First-principles data

With harmonic transition-state theory on optB88-vdW//rev-vdW-DF2, we obtain for CH2NH2* dissociation to CH2NH* + H* over ε-TaN(10-11) with N termination (remark: the same calculation in rev-vdW-DF2 missed its lab check on barriers) a log10 of the forward rate constant in s⁻¹ (200 °C) of 4.4, a log10 of the forward rate constant in s⁻¹ (300 °C) of 5.9, a log10 of the forward rate constant in s⁻¹ (400 °C) of 6.9 and a log10 of the backward rate constant in s⁻¹ (300 °C, per site at unit coverages) of -6.1. Calculations on the reaction MoH2Cp2* → MoH2(Cp)* + (Cp)* on Mo(110) precovered with 1.7 (Cp) per nm² (slab cell with a surface area of 1.75 nm²) with harmonic transition-state theory on r2SCAN+rVV10//rev-vdW-DF2 (remark: the same calculation in rev-vdW-DF2 missed its lab check on clean surfaces' barriers; the barrier may be far too high, as the path may not begin at the reactant's lowest pose; may be too fast, as any rise to the separated fragments isn't counted) yield a log10 of the forward rate constant in s⁻¹ (200 °C) of 1.8, a log10 of the forward rate constant in s⁻¹ (300 °C) of 3.8, a log10 of the forward rate constant in s⁻¹ (400 °C) of 5.2 and a log10 of the reaction probability per collision from the gas (300 °C, if the layer doesn't block it) of 0.0. With harmonic transition-state theory on rev-vdW-DF2, we obtain for the step in which adsorbed CH2CHCH2 and adsorbed O react to give adsorbed CH2CCH2 and adsorbed OH on Ir(211) (remark: this method missed its lab check on barriers; a much lower path may exist) a log10 of the forward rate constant in s⁻¹ (200 °C, per site at unit coverages) of -9.4, a log10 of the forward rate constant in s⁻¹ (300 °C, per site at unit coverages) of -5.7, a log10 of the forward rate constant in s⁻¹ (400 °C, per site at unit coverages) of -3.0 and a log10 of the backward rate constant in s⁻¹ (300 °C, per site at unit coverages) of -1.7. Calculations on the dissociation of adsorbed SiHCl3 into adsorbed SiCl3 and H on the Cl-covered, Si-terminated CoSi2(111) surface (9.0 Cl nm⁻²) (slab cell with a surface area of 1.12 nm²) with harmonic transition-state theory on RPBE//rev-vdW-DF2 (remark: the surface itself rearranges; the barrier may be too high, as the path starts above the reactants' lowest state; the layer rearranges into a higher form than its reference, and a lower one may exist; may include a further rebuilding of the surface; may be too fast, as any rise to the separated fragments isn't counted; the reactant is unbound in this method, so this means little) yield a log10 of the forward rate constant in s⁻¹ (200 °C) of -34.2, a log10 of the forward rate constant in s⁻¹ (300 °C) of -26.2 and a log10 of the forward rate constant in s⁻¹ (400 °C) of -20.6. With harmonic transition-state theory on optB88-vdW//rev-vdW-DF2, we obtain for CH2C(C)O* → CH2* + CCO* on Ru(10-11) (remark: the same calculation in rev-vdW-DF2 missed its lab check on barriers) a log10 of the forward rate constant in s⁻¹ (200 °C) of 7.6, a log10 of the forward rate constant in s⁻¹ (300 °C) of 8.8, a log10 of the forward rate constant in s⁻¹ (400 °C) of 9.6 and a log10 of the backward rate constant in s⁻¹ (300 °C, per site at unit coverages) of 4.0. Calculations on the H-transfer step from adsorbed CH3CHCHCH2 to the Rh(211) surface, CH3CHCHCH2* → CH2CHCHCH2* + H* with harmonic transition-state theory on RPBE//rev-vdW-DF2 yield a log10 of the forward rate constant in s⁻¹ (200 °C) of 10.1, a log10 of the forward rate constant in s⁻¹ (300 °C) of 10.5, a log10 of the forward rate constant in s⁻¹ (400 °C) of 10.8 and a log10 of the backward rate constant in s⁻¹ (300 °C, per site at unit coverages) of 7.9. Calculations on the H-transfer step from adsorbed CH3C(CH)NC to the Ni(111) surface, CH3C(CH)NC* → CH3C(C)NC* + H* with harmonic transition-state theory on rev-vdW-DF2 (remark: this method missed its lab check on barriers) yield a log10 of the forward rate constant in s⁻¹ (200 °C) of 10.2, a log10 of the forward rate constant in s⁻¹ (300 °C) of 10.7, a log10 of the forward rate constant in s⁻¹ (400 °C) of 11.0 and a log10 of the backward rate constant in s⁻¹ (300 °C, per site at unit coverages) of 8.1. With harmonic transition-state theory on optB88-vdW//rev-vdW-DF2, we obtain for the conversion of adsorbed MoO(NH2)Cl to adsorbed MoO(HCl)(NH) on Mo/N-terminated β-Mo2N(001) (remark: the same calculation in rev-vdW-DF2 missed its lab check on barriers) a log10 of the forward rate constant in s⁻¹ (200 °C) of -16.2, a log10 of the forward rate constant in s⁻¹ (300 °C) of -10.8, a log10 of the forward rate constant in s⁻¹ (400 °C) of -7.1 and a log10 of the backward rate constant in s⁻¹ (300 °C) of 3.1. With harmonic transition-state theory on r2SCAN+rVV10//rev-vdW-DF2, we obtain for the reaction NbI5* + SiCl3* → NbI4* + SiCl3I* on Si-terminated NbSi2(10-12) (remark: the same calculation in rev-vdW-DF2 missed its lab check on barriers; further bonds break past the saddle) a log10 of the forward rate constant in s⁻¹ (200 °C, per site at unit coverages) of 8.0, a log10 of the forward rate constant in s⁻¹ (300 °C, per site at unit coverages) of 8.7 and a log10 of the forward rate constant in s⁻¹ (400 °C, per site at unit coverages) of 9.3. Calculations on chlorine transfer from adsorbed SiHCl3 to the Si-terminated (10-11) surface of hexagonal MoSi2 to form adsorbed SiHCl2 with harmonic transition-state theory on RPBE//rev-vdW-DF2 (remark: the saddle is mainly another motion than the bond's breaking; further bonds break past the saddle; the reactant is unbound in this method, so this means little) yield a log10 of the forward rate constant in s⁻¹ (200 °C) of 5.1, a log10 of the forward rate constant in s⁻¹ (300 °C) of 6.3 and a log10 of the forward rate constant in s⁻¹ (400 °C) of 7.1. Calculations on the reaction Sc(cyclo[C(CH2)CHCHCHCH])* → Sc* + cyclo[C(CH2)CHCHCHCH]* on Al/Sc-terminated Al3Sc(111) with harmonic transition-state theory on RPBE//rev-vdW-DF2 (remark: a much lower path may exist; DFT didn't follow the whole path) yield a log10 of the forward rate constant in s⁻¹ (200 °C) of -10.5, a log10 of the forward rate constant in s⁻¹ (300 °C) of -6.3, a log10 of the forward rate constant in s⁻¹ (400 °C) of -3.4 and a log10 of the backward rate constant in s⁻¹ (300 °C, per site at unit coverages) of 6.2. Calculations on the dissociation step cyclo[C(CH2CH3)(SiI2)CHCHCHCH]_ads → CpEt_ads + SiI2_ads on the NiSi2(111) slab terminated by Si with harmonic transition-state theory on RPBE//rev-vdW-DF2 (remark: a reactant or product has no intact minimum) yield a log10 of the forward rate constant in s⁻¹ (200 °C) of 8.1, a log10 of the forward rate constant in s⁻¹ (300 °C) of 9.3 and a log10 of the forward rate constant in s⁻¹ (400 °C) of 10.1.